formula	space group	theory	result
SrMnFeP2	I-4m2	DFT-r2SCAN	solar absorptance at zero transmittance 60 %; visible light transmittance of a 10 nm film 34 %; width of the photon-energy range with hyperbolic dispersion 0.00 eV; mean imaginary dielectric constant ε₂ due to interband transitions at wavelengths of 800 to 2500 nm 11
Al₂Ga₃Sr₃	Pnma, orthorhombic	DFT-r2SCAN	mean Bader atomic volume of strontium 21.5 Å³; mean Bader atomic volume of gallium 35.4 Å³; mean Bader atomic volume of aluminum 19.9 Å³
Co₄Ir	Imma, orthorhombic	DFT-r2SCAN	plasma energy 4.67 eV; vF,rms 3.90 ×10⁵ m/s; ρ·λ 11.2 ×10⁻¹⁶ Ω m²; ωp,min 4.57 eV; highest plasma frequency ωp in any direction 4.81 eV; ρλ along the most favorable axis 10.2 ×10⁻¹⁶ Ω m²
RhPd2Sb6	P-31m	DFT-r2SCAN	n(Rh 4d) per atom summed over filled states 8.4; occupied Rh 4d band center relative to the Fermi level -2.71 eV; n(Pd 4d) per atom summed over filled states 9.2; occupied Pd 4d band center relative to the Fermi level -3.99 eV; n(Sb 5s) per atom summed over filled states 1.7; occupied Sb 5s band center relative to the Fermi level -9.34 eV
AgInSn₃	C2/m, monoclinic	DFT-r2SCAN	unscreened Drude plasma energy 6.04 eV; minimum principal-axis bare plasma energy ħω_p,min 5.59 eV; ħω of the lowest plasmon 12.24 eV; plasmonic quality factor −ε1/ε2 at 633 nm 0.93; solar absorptance at zero transmittance 20 %; visible light transmittance of a 10 nm film 13 %
BaCa2P2	P-3m1	r2SCAN+rVV10 shifted to the HSE06 gap	ordinary refractive index at 589 nm 2.87; index of refraction along c at a wavelength of 589 nm 2.82
BF₄H₃O	P1̄, triclinic	r2SCAN + spin-orbit coupling	VB spin splitting 0.00 meV; spin-splitting coefficient αVB 0.00 eV Å; spin-orbit-induced spin splitting in the conduction band 0.00 meV; conduction-band spin-splitting coefficient α 0.00 eV Å
Cu₅NbNi₆	P2/m, monoclinic	DFT-r2SCAN	L* value 84; a* value 0.00; CIELAB b* 6; chroma C* 6
MnSeS	C2/m	r2SCAN+rVV10	mean Bader atomic volume of manganese 9.5 Å³; mean Bader atomic volume of selenium 26.6 Å³; mean Bader atomic volume of sulfur 24.7 Å³
As₄Co₄Hf₃	Pm, monoclinic	DFT-r2SCAN	n(As 4p) per atom summed over filled states 3.8; occupied As 4p band center relative to the Fermi level -4.59 eV
RbAgMnCl4	P21/m	r2SCAN+U+rVV10	ΔE_hull 73 meV per atom; density 3.47 g/cm3
CaPt₂TiZn	I4̄m2, tetragonal	DFT-r2SCAN	enthalpy of formation -0.84 eV atom⁻¹